Si(100)-(2×1), with one H on each dimer atom, reaction Si-H* + SiH3(NMe2) → Si-SiH3* + HNMe2 (ligand exchange on a hydrogen-ended surface), 1.18 nm² cell
functional: transition-state theory on rev-vdW-DF2//r2SCAN+rVV10
remark: not checked against measurements
base-10 logarithm of the forward reaction rate constant (s⁻¹) from the adsorbed complex at 300 °C: 3.5
base-10 logarithm of the forward reaction rate constant (s⁻¹) from the adsorbed complex at 400 °C: 4.7

hydroxylated α-cristobalite SiO2(101) (4.9 OH/nm², single silanols), etch step (*NH)(*O)2SiF + HF(g) + HF(g) → (*NH)(*O)SiF2 + *OH + HF(g) (HF breaking the Si-O back bond, with a second HF as the proton's relay; NH in place of one of the site's O neighbours), 1.63 nm² cell
functional: transition-state theory on HSE06-D3(BJ)//r2SCAN+rVV10
remark: r2SCAN+rVV10 missed its lab check on barriers; a higher saddle may lie on the way
log10 k (k in s⁻¹, reaction from the adsorbed state, 25 °C): -16.1
log10 k (k in s⁻¹, reaction from the adsorbed state, 250 °C): -4.2
log10 k (k in s⁻¹, reaction from the adsorbed state, 600 °C): 2.1

β-Si3N4(0001) with 6.0 NH2 and 6.0 NH per nm², reaction N-H* + BEt3 → N-BEt2* + C2H6 (first ligand exchange), 1.50 nm² cell
functional: transition-state theory on HSE06-D3(BJ)//r2SCAN+rVV10 with a CCSD(T) cluster correction
remark: r2SCAN+rVV10 missed its lab check on barriers
base-10 logarithm of the forward reaction rate constant (s⁻¹) from the adsorbed complex at 100 °C: -8.8
base-10 logarithm of the forward reaction rate constant (s⁻¹) from the adsorbed complex at 200 °C: -4.1
base-10 logarithm of the forward reaction rate constant (s⁻¹) from the adsorbed complex at 300 °C: -1.1
base-10 logarithm of the forward reaction rate constant (s⁻¹) from the adsorbed complex at 400 °C: 1.1

amorphous Si2N2O with 1.7 NH2, 3.4 OH and 3.4 NH per nm², etch step (*NH)(*O)SiF2 + H2O(g) → (*NH)SiF2(OH) + *OH (H2O breaking the Si-O back bond; once the site has reacted with 1 HF), at the Si that starts bonded to F at 1.58, F at 1.60, O at 1.62 and N at 1.68 Å, whose 1.62 Å bond breaks, 1.18 nm² cell
functional: transition-state theory on r2SCAN+rVV10
remark: this method missed its lab check on barriers; a higher saddle may lie on the way; its edge-sharing tetrahedra may be unusually reactive; one patch of a glass that a learned potential made; one site of one small amorphous model; the surface is metastable, as it has a lower form
log10 k (k in s⁻¹, reaction from the adsorbed state, 25 °C): -15.8
log10 k (k in s⁻¹, reaction from the adsorbed state, 250 °C): -3.9
log10 k (k in s⁻¹, reaction from the adsorbed state, 600 °C): 2.4

(100) surface of HfF4, ligand transfer F* + AlH(CH3)2 → H* + AlF(CH3)2, which hands H to a top Hf atom (originally bonded to 6 F), 1.52 nm² cell
functional: transition-state theory on RPBE//r2SCAN+rVV10
remark: r2SCAN+rVV10 missed its lab check on barriers; a higher saddle may lie on the way; a lower path may exist; the products lie above the transition state
log10 of the surface reaction rate constant in s⁻¹ at 150 °C, from the adsorbed state: 6.5
log10 of the surface reaction rate constant in s⁻¹ at 250 °C, from the adsorbed state: 7.6
log10 of the surface reaction rate constant in s⁻¹ at 350 °C, from the adsorbed state: 8.4

Ge(111), with one H on each top Ge atom, etch step (*Ge)SiH2Cl + HF(g) + H2O(g) → *GeH + H2O(g) + SiH2ClF(g) (HF breaking the last Si-Ge back bond, with H2O as the proton's relay), 1.25 nm² cell
functional: transition-state theory on rev-vdW-DF2//r2SCAN+rVV10
remark: r2SCAN+rVV10 missed its lab check on barriers
log10 k (k in s⁻¹, reaction from the adsorbed state, 25 °C): -4.0
log10 k (k in s⁻¹, reaction from the adsorbed state, 250 °C): 1.7
log10 k (k in s⁻¹, reaction from the adsorbed state, 600 °C): 4.5

(110) face of molybdenum with 0.5 monolayer of atomic oxygen in a (2×1) superstructure on threefold-coordinated hollow sites, reaction SiH3(NiPr2) → SiH3* + NiPr2* (dissociative adsorption), 1.12 nm² cell
functional: transition-state theory on r2SCAN+rVV10
remark: this method missed its lab check on barriers; a barrierless path may exist; a lower path may exist
log10 of the surface reaction rate constant in s⁻¹, starting from the adsorbed state, at 100 °C: -3.1
log10 of the surface reaction rate constant in s⁻¹, starting from the adsorbed state, at 200 °C: 0.3
log10 of the surface reaction rate constant in s⁻¹, starting from the adsorbed state, at 300 °C: 2.4
log10 of the surface reaction rate constant in s⁻¹, starting from the adsorbed state, at 400 °C: 3.9

Cu(111) surface, no adsorbates or surface termination groups, reaction AlMe2* → AlMe* + Me* (further dissociation; following AlMe3 → AlMe2* + Me*; the grafted Al is bonded to three Cu of the surface), 0.88 nm² cell
functional: transition-state theory on r2SCAN+rVV10
remark: not checked against measurements
log k (base 10, s⁻¹), 100 °C: 5.2
log k (base 10, s⁻¹), 200 °C: 6.6
log k (base 10, s⁻¹), 300 °C: 7.5
log k (base 10, s⁻¹), 400 °C: 8.1

bare GaAs(110) surface, reaction PH3(g) → PH2* + H* (dissociative adsorption; PH2 goes to the In atom and H to the As atom) at two bonded surface atoms (bare In and bare As), 1.35 nm² cell
functional: transition-state theory on ωB97M-V//r2SCAN+rVV10
remark: r2SCAN+rVV10 missed its lab check on barriers; the adsorbed state is at another site
log10 of the surface reaction rate constant in s⁻¹, starting from the adsorbed state, at 400 °C: -0.2
log10 of the surface reaction rate constant in s⁻¹, starting from the adsorbed state, at 550 °C: 2.1
log10 of the surface reaction rate constant in s⁻¹, starting from the adsorbed state, at 700 °C: 3.8

hydroxylated anatase TiO2(001), OH_t density = 4.7 nm⁻² (t = terminal), reaction O-Ti(OiPr)3* → O-TiH(OiPr)2* + Me2C=O (β-hydride elimination; following O-H* + Ti(OiPr)4 → O-Ti(OiPr)3* + iPrOH; the grafted Ti is bonded to one O and one OH of the surface), 1.28 nm² cell
functional: transition-state theory on HSE06-D3(BJ)//r2SCAN+rVV10
remark: not checked against measurements; the products lie above the transition state; the saddle may be that of another motion
log k (base 10, s⁻¹), 100 °C: -15.9
log k (base 10, s⁻¹), 200 °C: -9.8
log k (base 10, s⁻¹), 300 °C: -5.8
log k (base 10, s⁻¹), 400 °C: -2.9

otherwise clean InN(11-20), reaction H* + H* → H2(g) (recombinative desorption) at two bonded surface atoms (In-H and N-H), 1.40 nm² cell
functional: transition-state theory on ωB97M-V//r2SCAN+rVV10
remark: r2SCAN+rVV10 missed its lab check on barriers
log k (base 10, s⁻¹), 400 °C: -3.9
log k (base 10, s⁻¹), 550 °C: -0.8
log k (base 10, s⁻¹), 700 °C: 1.4

otherwise uncovered Si0.5Ge0.5(001)-2×1, commensurate with the silicon lattice at −2.0% strain, reaction GaCH3* → Ga* + CH3* (decomposition of an adsorbed fragment; the group's CH3 moves to a surface Ge atom that is two bonds from its site) bridging the two atoms of one dimer (Si and Si), 2.36 nm² cell
functional: transition-state theory on RPBE//r2SCAN+rVV10
remark: r2SCAN+rVV10 missed its lab check on barriers; one random arrangement of the alloy; the surface rearranged as it relaxed
log10(k/s⁻¹) from the start of the reaction path at 400 °C: 5.0
log10(k/s⁻¹) from the start of the reaction path at 600 °C: 6.7
log10(k/s⁻¹) from the start of the reaction path at 800 °C: 7.8
log10(k/s⁻¹) from the start of the reaction path at 1000 °C: 8.5

clean GaN(11-20), reaction B(C2H5)3(g) → B(C2H5)2* + C2H5* (dissociative adsorption; B(C2H5)2 goes to the N atom and C2H5 to the Ga atom) at two bonded surface atoms (bare Ga and bare N), 1.14 nm² cell
functional: transition-state theory on r2SCAN+rVV10
remark: this method missed its lab check on barriers
base-10 logarithm of the forward reaction rate constant (s⁻¹) from the adsorbed complex at 700 °C: 11.0
base-10 logarithm of the forward reaction rate constant (s⁻¹) from the adsorbed complex at 900 °C: 11.4
base-10 logarithm of the forward reaction rate constant (s⁻¹) from the adsorbed complex at 1100 °C: 11.7

bare wurtzite ZnO(10-10), reaction SiCl3* → SiCl2* + Cl* (further dissociation; following Si2Cl6 → SiCl3* + SiCl3*; the grafted Si is bonded to one O of the surface; SiCl3 = trichlorosilyl), 1.34 nm² cell
functional: transition-state theory on RPBE//r2SCAN+rVV10
remark: not checked against measurements
log k (base 10, s⁻¹), 100 °C: 7.3
log k (base 10, s⁻¹), 200 °C: 8.4
log k (base 10, s⁻¹), 300 °C: 9.1
log k (base 10, s⁻¹), 400 °C: 9.6

hydroxylated rutile SnO2(110), with 4.7 terminal OH and 4.7 bridging OH per nm², reaction O-Sn(OMe)3* + H2O → O-Sn(OH)(OMe)2* + MeOH (co-reactant's ligand exchange; following O-H* + Sn(OMe)4 → O-Sn(OMe)3* + MeOH; the grafted Sn is bonded to one O and one OH of the surface), 1.29 nm² cell
functional: transition-state theory on HSE06-D3(BJ)//r2SCAN+rVV10
remark: r2SCAN+rVV10 missed its lab check on barriers; a barrierless path may exist; a lower path may exist; sensitive to the slab's thickness; the products lie above the transition state; the starting surface has a lower form
base-10 logarithm of the forward reaction rate constant (s⁻¹) from the adsorbed complex at 400 °C: 10.2

bare (-111) surface of monoclinic ZrO2, reaction N2H4 → NHNH2* + H* (dissociative adsorption), 1.33 nm² cell
functional: transition-state theory on HSE06-D3(BJ)//r2SCAN+rVV10
remark: r2SCAN+rVV10 missed its lab check on barriers; a higher saddle may lie on the way
base-10 logarithm of the forward reaction rate constant (s⁻¹) from the adsorbed complex at 100 °C: 2.4
base-10 logarithm of the forward reaction rate constant (s⁻¹) from the adsorbed complex at 200 °C: 4.6
base-10 logarithm of the forward reaction rate constant (s⁻¹) from the adsorbed complex at 300 °C: 6.1
base-10 logarithm of the forward reaction rate constant (s⁻¹) from the adsorbed complex at 400 °C: 7.1

otherwise clean GaP(110), reaction AsH2* + H* → AsH* + H2(g) (elimination from an adsorbed fragment; the group's H leaves with the other site's H) at two bonded surface atoms (Ga-AsH2 and P-H), 1.25 nm² cell
functional: transition-state theory on rev-vdW-DF2//r2SCAN+rVV10
remark: not checked against measurements; a lower path may exist
log10 of the first-order rate constant for barrier crossing in 1/s at 400 °C: 0.6
log10 of the first-order rate constant for barrier crossing in 1/s at 550 °C: 2.8
log10 of the first-order rate constant for barrier crossing in 1/s at 700 °C: 4.3

Rh(111) surface, no adsorbates or surface termination groups, reaction NH2* → NH* + H* (ligand's decomposition on a metal; following NH3 → NH2* + H), 0.99 nm² cell
functional: transition-state theory on rev-vdW-DF2//r2SCAN+rVV10
remark: not checked against measurements; its electronic state is in doubt; r2SCAN+rVV10's magnetism here may be an artefact
log k (base 10, s⁻¹), 100 °C: 2.5
log k (base 10, s⁻¹), 200 °C: 4.7
log k (base 10, s⁻¹), 300 °C: 6.2
log k (base 10, s⁻¹), 400 °C: 7.3

AlN(10-10), with one NH2 on each top Al and one H on each top N, reaction N-AlMe(OiPr)* + NH2 → N-Al(NH2)(OiPr)* + Me (ligand's substitution by a radical; following N-H* + AlMe2(OiPr) → N-AlMe(OiPr)* + CH4; the grafted Al is bonded to one N and one NH2 of the surface), 0.93 nm² cell
functional: transition-state theory on rev-vdW-DF2//r2SCAN+rVV10
remark: not checked against measurements
log10 of the surface reaction rate constant in s⁻¹, starting from the adsorbed state, at 300 °C: 2.4
log10 of the surface reaction rate constant in s⁻¹, starting from the adsorbed state, at 400 °C: 3.9

otherwise H-covered diamond(111), reaction PH2* → PH* + H* (decomposition of an adsorbed fragment; the group's H moves to a surface C atom that is two bonds from its site) at two neighbouring top atoms (C-PH2 and bare C), 0.88 nm² cell
functional: transition-state theory on rev-vdW-DF2//r2SCAN+rVV10
remark: r2SCAN+rVV10 missed its lab check on barriers
log10 of the first-order rate constant for barrier crossing in 1/s at 700 °C: 12.0
log10 of the first-order rate constant for barrier crossing in 1/s at 900 °C: 12.1
log10 of the first-order rate constant for barrier crossing in 1/s at 1100 °C: 12.2

clean Si(001)-2×1, strained by +1.5% in its plane, reaction Pb (adatom) + Si (top layer) → Pb (top layer) + Si (adatom) (an adatom's exchange into the top layer), 2.44 nm² cell
functional: transition-state theory on RPBE//r2SCAN+rVV10
remark: not checked against measurements; a bare dimer is flat rather than buckled in some state; a structure isn't fully relaxed; its electronic state is in doubt; on this stretched face a flat dimer may be lower
log k (base 10, s⁻¹), 400 °C: 0.0
log k (base 10, s⁻¹), 600 °C: 3.0
log k (base 10, s⁻¹), 800 °C: 4.9
log k (base 10, s⁻¹), 1000 °C: 6.3

pristine (111) facet of bixbyite-phase In2O3, etch step *OH + *OH → *O + H2O(g) (H2O forming from OH and a neighbouring OH; once the site has reacted with 2 HBr), 1.78 nm² cell
functional: transition-state theory on r2SCAN+rVV10
remark: not checked against measurements; the initial surface may have a lower form; the products lie above the transition state
log10 of the first-order rate constant (s⁻¹) for crossing the reaction barrier at 25 °C: -11.7
log10 of the first-order rate constant (s⁻¹) for crossing the reaction barrier at 250 °C: -1.1
log10 of the first-order rate constant (s⁻¹) for crossing the reaction barrier at 600 °C: 4.5

hydroxylated hexagonal La2O3(0001) surface with 10.0 OH/nm², reaction O-H* + O-Zr(NMe2)3* → (O)2Zr(NMe2)2* + HNMe2 (later ligand exchange; following O-H* + Zr(NMe2)4 → O-Zr(NMe2)3* + HNMe2; the grafted Zr is bonded to one O and two OH of the surface), 1.20 nm² cell
functional: transition-state theory on HSE06-D3(BJ)//r2SCAN+rVV10
remark: r2SCAN+rVV10 missed its lab check on barriers
log k (base 10, s⁻¹), 100 °C: 10.7
log k (base 10, s⁻¹), 200 °C: 11.1
log k (base 10, s⁻¹), 300 °C: 11.4
log k (base 10, s⁻¹), 400 °C: 11.6

Ir(111) surface, no adsorbates or surface termination groups, reaction F* + SiMe3* → SiMe3F (ligand's removal by a reducing agent's fragment; following SiMe3F → SiMe3* + F*; the grafted Si is bonded to one Ir of the surface), 1.02 nm² cell
functional: transition-state theory on RPBE//r2SCAN+rVV10
remark: not checked against measurements
log k (base 10, s⁻¹), 100 °C: 4.0
log k (base 10, s⁻¹), 200 °C: 5.9
log k (base 10, s⁻¹), 300 °C: 7.1
log k (base 10, s⁻¹), 400 °C: 8.0

adsorbate-free Si(001)-(2×1), reaction Bi (adatom) + Si (top layer) → Bi (top layer) + Si (adatom) (an adatom's exchange into the top layer), 2.36 nm² cell
functional: transition-state theory on RPBE//r2SCAN+rVV10
remark: not checked against measurements
log k (base 10, s⁻¹), 400 °C: 3.3
log k (base 10, s⁻¹), 600 °C: 5.5
log k (base 10, s⁻¹), 800 °C: 6.9
log k (base 10, s⁻¹), 1000 °C: 7.9

otherwise clean (110)-oriented InP surface, reaction In(CH3)2* → InCH3* + CH3* (decomposition of an adsorbed fragment; the group's CH3 moves to a surface In atom that is bonded to its site, and its In atom bonds to a surface In atom that is bonded to its site) at two bonded surface atoms (In-CH3 and P-In(CH3)2), 1.47 nm² cell
functional: transition-state theory on rev-vdW-DF2//r2SCAN+rVV10
remark: r2SCAN+rVV10 missed its lab check on barriers; the surface rearranged as it relaxed
log10(k/s⁻¹) from the start of the reaction path at 400 °C: 8.6
log10(k/s⁻¹) from the start of the reaction path at 550 °C: 9.4
log10(k/s⁻¹) from the start of the reaction path at 700 °C: 9.9

hydroxylated α-Al2O3(0001), with 15.3 bridging OH per nm², reaction O-H* + InCp → O-In* + CpH (first ligand exchange), 1.37 nm² cell
functional: transition-state theory on HSE06-D3(BJ)//r2SCAN+rVV10
remark: r2SCAN+rVV10 missed its lab check on barriers
base-10 logarithm of the forward reaction rate constant (s⁻¹) from the adsorbed complex at 300 °C: 2.1
base-10 logarithm of the forward reaction rate constant (s⁻¹) from the adsorbed complex at 400 °C: 3.7

bare (-111) surface of monoclinic HfO2, reaction H2O → OH* + H* (dissociative adsorption), 1.31 nm² cell
functional: transition-state theory on rev-vdW-DF2//r2SCAN+rVV10
remark: r2SCAN+rVV10 missed its lab check on barriers; a lower path may exist
base-10 logarithm of the forward reaction rate constant (s⁻¹) from the adsorbed complex at 100 °C: 10.0
base-10 logarithm of the forward reaction rate constant (s⁻¹) from the adsorbed complex at 200 °C: 10.7
base-10 logarithm of the forward reaction rate constant (s⁻¹) from the adsorbed complex at 300 °C: 11.1
base-10 logarithm of the forward reaction rate constant (s⁻¹) from the adsorbed complex at 400 °C: 11.3

Ta(110) + 3.3 F nm⁻² (terrace), etch step *TaF3 + *F → TaF4(g) (the Ta is an adatom, and takes F from the terrace), 1.23 nm² cell
functional: transition-state theory on rev-vdW-DF2//r2SCAN+rVV10
remark: not checked against measurements; a lower path may exist; its electronic state is in doubt; the products lie above the transition state
log10 of the rate constant for crossing the barrier from the initial state, in s⁻¹, at 25 °C: 0.7
log10 of the rate constant for crossing the barrier from the initial state, in s⁻¹, at 250 °C: 6.2
log10 of the rate constant for crossing the barrier from the initial state, in s⁻¹, at 600 °C: 9.0

clean GaAs(110), reaction SiH3(NiPr2) → SiH3* + NiPr2* (dissociative adsorption), 1.35 nm² cell
functional: transition-state theory on ωB97M-V//r2SCAN+rVV10
remark: r2SCAN+rVV10 missed its lab check on barriers; a higher saddle may lie on the way
log10 of the surface reaction rate constant in s⁻¹, starting from the adsorbed state, at 100 °C: -5.8
log10 of the surface reaction rate constant in s⁻¹, starting from the adsorbed state, at 200 °C: -1.9
log10 of the surface reaction rate constant in s⁻¹, starting from the adsorbed state, at 300 °C: 0.7
log10 of the surface reaction rate constant in s⁻¹, starting from the adsorbed state, at 400 °C: 2.4

amorphous InGaZnO4 with 6.9 OH/nm², reaction O-H* + O-Ta(NtBu)(NEt2)2* → (O)2Ta(NtBu)(NEt2)* + HNEt2 (later ligand exchange; following O-H* + Ta(NtBu)(NEt2)3 → O-Ta(NtBu)(NEt2)2* + HNEt2; the grafted Ta is bonded to two O of the surface), 1.16 nm² cell
functional: transition-state theory on HSE06-D3(BJ)//r2SCAN+rVV10
remark: r2SCAN+rVV10 missed its lab check on barriers; a higher saddle may lie on the way; a lower path may exist; one patch of a glass that a learned potential made; the products lie above the transition state
log k (base 10, s⁻¹), 100 °C: 0.1
log k (base 10, s⁻¹), 200 °C: 2.7
log k (base 10, s⁻¹), 300 °C: 4.3
log k (base 10, s⁻¹), 400 °C: 5.5

3C-SiC(001)-2×1 with the rest of the surface covered by H, reaction SiH3* → SiH2* + H* (decomposition of an adsorbed fragment; the group's H moves to a surface Si atom that is bonded to its site) at the two atoms of one dimer (Si-SiH3 and bare Si), 1.52 nm² cell
functional: transition-state theory on RPBE//r2SCAN+rVV10
remark: r2SCAN+rVV10 missed its lab check on barriers
log k (base 10, s⁻¹), 1100 °C: 9.3
log k (base 10, s⁻¹), 1350 °C: 9.9
log k (base 10, s⁻¹), 1600 °C: 10.4